Computed values

HSE06 predicts that LaBi4CrV5W3O32 in No. 1 has a computed band gap E_g of 2.6 eV.

r²SCAN gives Fe2BeAl3 in No. 227 a computed band gap E_g of 0.0 eV.

HSE06 gives Y7V8O24 in No. 8 a computed band gap E_g of 1.4 eV.

HSE06 gives ordered In0.5Al0.5F3 in No. 148 a computed band gap E_g of 7.7 eV.

HSE06 gives CsKZn2O3 in No. 8 a computed band gap E_g of 3.1 eV.

HSE06 gives RbB4CN3 in No. 15 a computed band gap E_g of 2.2 eV.

HSE06 gives LaAlN2 in No. 129 a computed band gap E_g of 0.8 eV.

r²SCAN gives Hf26Nb2Mo4C19N13 in No. 47 a computed band gap E_g of 0.0 eV.

r²SCAN predicts that Zr3CoAs2 in Pnma has a computed band gap E_g of 0.0 eV.

r²SCAN gives RbNa2 in P63/mmc a computed band gap E_g of 0.0 eV.

r²SCAN predicts that Na7O2(PO4) in Pna21 has a computed band gap E_g of 2.7 eV.

r²SCAN gives CsSc8ThGe2N6 in No. 59 a computed band gap E_g of 0.0 eV.